| formula | case | functional | substitutional energy [eV] |
|---|---|---|---|
| tetragonal iron disilicide | vanadium substitutional on silicon, 1-in-16 replacement | PET-OMat-S (machine-learned potential) | 0.8 |